First-principles data

At the DFT-HSE06 level, NaCaMgAlSi4O12 (C2) shows a theoretical smallest direct gap of 7.16 eV.
According to DFT-r2SCAN, Ta4N5 (I4/m) has a heat of formation of -1.27 eV per atom.
According to DFT-r2SCAN, the B2 TiOs(221) surface (Pm-3m) has a work function φ of 4.11 eV.
At the r2SCAN+U level, Cu3ZnV4O14 (P1) shows a modulus of rigidity (G) of 30 GPa and a modulus of elasticity of 80 GPa.